First-principles data

anatase hafnium(IV) oxide by revPBE (remark: doubtful: it includes the strain energy of another functional's geometry) → energy per atom referenced to the P21/c structure -25.79 meV per atom